First-principles data

Q: What does r²SCAN give for an O atom (bonded to 1 In, 1 Ga and 1 Zn at 1.84 to 2.16 Å) in amorphous InGaZnO4 of low density (5.53 g/cm³) (defect-free, quenched sample 1) (remark: such values missed their lab check; a learned potential made the glass)?
A: The oxygen-17 quadrupolar coupling C_Q is 4.56 MHz and the quadrupole asymmetry parameter η is 0.13.

Q: What does r²SCAN give for an O atom (bonded to 4 In; 3.48 Å from the defect) at an O vacancy holding one H (charge +1; as H on metal; the missing O was bonded to 2 In and 1 Ga; nearest metals Ga at 2.0 Å, In at 2.4 Å, In at 2.7 Å, In at 3.1 Å and In at 3.3 Å) in amorphous phase of In-Ga-Zn-O with 10:1:1 cation stoichiometry (remark: such values missed their lab check; a learned potential made the glass)?
A: The oxygen-17 quadrupolar coupling C_Q is 2.71 MHz and the quadrupole asymmetry parameter η is 0.65.